DFT results

1. MnPd (space group Pm-3m): DFT (PBEsol) (remark: not the ground state; doubtful) near-EF spin polarization -45.92 %
2. AgP2VSe6 (space group C2): DFT-LDA near-EF spin polarization 99.96 %, maximum site-projected spin moment 1.764 μ_B
3. Lu2MoN2O2 (space group P-6m2): DFT (PBEsol) (remark: doubtful) near-EF spin polarization 6.16 %
4. Cr2MnNi2Pt3 (space group Cmmm): DFT (PBEsol) (remark: not the ground state) near-EF spin polarization 29.39 %
5. Br2CrMnS2, two-dimensional (2D) nanosheet: DFT (PBEsol) (remark: doubtful) near-EF spin polarization 41.10 %
6. EuN2Sn (space group P3m1), +0.8% biaxial strain in the (0001) plane: DFT (r2SCAN) (remark: doubtful) near-EF spin polarization 82.06 %
7. NbZrTi2O8 (space group Pmm2): RPBE (remark: doubtful: the run may have ended in a false, metastable or unconverged electronic or spin state) near-EF spin polarization 38.18 %, maximum site-projected spin moment 0.278 μ_B
8. Bi2FeO6Ru (space group R3): DFT (PBEsol) near-EF spin polarization 21.78 %, maximum site-projected spin moment 3.598 μ_B
9. FeMnPt6 (space group Fm-3m): PW91 near-EF spin polarization -9.18 %, maximum site-projected spin moment 3.685 μ_B
10. Cl2F4K2Re (space group P4/mmm), at 3 GPa: DFT (PBE) near-EF spin polarization -9.50 %, maximum site-projected spin moment 2.247 μ_B
11. CrF6Rb2 (space group Fm-3m): DFT (PBE) near-EF spin polarization 100 %, maximum site-projected spin moment 1.875 μ_B
12. CoFe (space group Cmmm): DFT (PBEsol) near-EF spin polarization -64.21 %, maximum site-projected spin moment 2.520 μ_B; vs lab value: CoFe (ordered CsCl type, Pm-3m): ordered moment = 3.05 μB (for Fe, approximate)
13. AlCuNiTi (space group P4mm): DFT (PBE) near-EF spin polarization 16.80 %, maximum site-projected spin moment 0.337 μ_B
14. MoNi4Ti (space group F-43m): DFT (PBEsol) near-EF spin polarization -0.46 %, maximum site-projected spin moment 0.556 μ_B
15. cubic Fe3O4: DFT (PBE) (remark: doubtful: the average over energy may be far from the value at the Fermi level itself, and can even change the other way) near-EF spin polarization -70.00 %
16. Co2CuIn (space group P3m1): RPBE (remark: doubtful) near-EF spin polarization -49.24 %
17. O6PbRu2Sn (space group P4/mmm): r²SCAN+rVV10 near-EF spin polarization -31.01 %
18. HfS2Se2V, two-dimensional (2D) nanosheet: DFT (PBE) near-EF spin polarization 83.68 %
19. NiO, sheet, +2% biaxial strain in its plane: DFT (PBE) near-EF spin polarization -50.66 %, maximum site-projected spin moment 0.955 μ_B, ΔE vs. the undeformed cell 16.41 meV atom⁻¹, mean in-plane stress (σxx + σyy)/2 (negative in compression) 3.431 N/m
20. spinel Mg2O4V, spins ferromagnetic: LAK near-EF spin polarization 100 %, maximum site-projected spin moment 1.039 μ_B
21. CoF6Ti (space group Fm-3m): DFT (PBEsol) (remark: not the ground state) near-EF spin polarization -100 %, maximum site-projected spin moment 2.580 μ_B
22. CoFe2Pd (space group R3m), on the lattice of Fe2CoNi: DFT (PBE) (remark: doubtful) near-EF spin polarization -43.42 %
23. Hf3V2Se10 (space group P-3m1), -1.5% biaxial strain in the (0001) plane: PBE+D3(BJ) near-EF spin polarization 51.86 %, direction-averaged in-plane stress σip (positive for tension) -1.893 GPa
24. EuSn3 (space group Pm-3m): DFT (PBEsol) (remark: not the ground state) near-EF spin polarization 26.85 %, maximum site-projected spin moment 6.689 μ_B